Simulation summary

| Compound | Symmetry | Theory | Remark | Result | lab value |
|---|---|---|---|---|---|
| Li2V(PO4)F2 | P1, No. 1 | r2SCAN+U | the magnetic order is undecided | maximum on-site magnetic moment 1.54 μ_B; μ_0M_s 0.24 T; E(lowest non-FM order) − E(FM) 0.0 meV per magnetic atom | - |
| barium tantalum sulfide (Ba3TaS5) | P63/mcm, No. 193 | r2SCAN+rVV10 | the magnetic order is undecided | maximum on-site magnetic moment 0.57 μ_B; μ_0M_s 0.00 T; magnitude of the spin polarisation P at the Fermi energy 0.0 %; E(lowest non-FM order) − E(FM) 0.0 meV per magnetic atom | - |
| MgFeCrO4 | Imma | r2SCAN+U | - | maximum on-site magnetic moment 3.77 μ_B; μ_0M_s 0.32 T; E(lowest non-FM order) − E(FM) -119.6 meV per magnetic atom | - |
| thorium protactinium oxide (Th2PaO6) | I4/mmm, No. 139 | DFT (r2SCAN) | the magnetic order is undecided | maximum on-site magnetic moment 0.76 μ_B; μ_0M_s 0.09 T; magnitude of the spin polarisation P at the Fermi energy 100 %; E(lowest non-FM order) − E(FM) 0.0 meV per magnetic atom | - |
| Na4NiSbO6 | C2, No. 5 | r2SCAN+U | the magnetic order is undecided | maximum on-site magnetic moment 1.10 μ_B; μ_0M_s 0.09 T; E(lowest non-FM order) − E(FM) 0.0 meV per magnetic atom | - |
| gold tin fluoride (AuSnF8) | C2/m, No. 12 | DFT-PBE | - | maximum on-site magnetic moment 0.41 μ_B; μ_0M_s 0.00 T; E(lowest non-FM order) − E(FM) -11 meV per magnetic atom | - |
| barium lanthanum cobalt oxide (Ba2La2Co4O11) | Cmmm, No. 65 | DFT (r2SCAN) | - | maximum on-site magnetic moment 2.68 μ_B; μ_0M_s 0.00 T; E(lowest non-FM order) − E(FM) -134 meV per magnetic atom | - |
| Nb-Ni-Al compound NbNiAl | Cmcm, No. 63 | DFT (r2SCAN) | - | maximum on-site magnetic moment 0.38 μ_B; μ_0M_s 0.23 T; magnitude of the spin polarisation P at the Fermi energy 15 % | - |
| scandium manganese iron silicide (Sc2MnFeSi2) | Pmc21, No. 26 | DFT (r2SCAN) | - | maximum on-site magnetic moment 3.31 μ_B; μ_0M_s 0.00 T; magnitude of the spin polarisation P at the Fermi energy 0.0 %; E(lowest non-FM order) − E(FM) -71.3 meV per magnetic atom | - |
| europium nickel arsenide (EuNi2As2) | P4/nmm, No. 129 | DFT-PBE | - | maximum on-site magnetic moment 6.64 μ_B; μ_0M_s 0.00 T; magnitude of the spin polarisation P at the Fermi energy 0.0 %; E(lowest non-FM order) − E(FM) -8.3 meV per magnetic atom | - |
| cobalt chloride (CoCl2) | P-3m1, No. 164 | r2SCAN+rVV10 | - | maximum on-site magnetic moment 2.57 μ_B; μ_0M_s 0.30 T; E(lowest non-FM order) − E(FM) -34 meV per magnetic atom | CoCl2 (rhombohedral, R-3m): ordered moment = 3.1 μB (for Co, neutron diffraction) |
| iron arsenide (Fe3As) | I-4, No. 82 | DFT (r2SCAN) | - | maximum on-site magnetic moment 2.96 μ_B; μ_0M_s 1.80 T; magnitude of the spin polarisation P at the Fermi energy 15 %; E(lowest non-FM order) − E(FM) 26 meV per magnetic atom | - |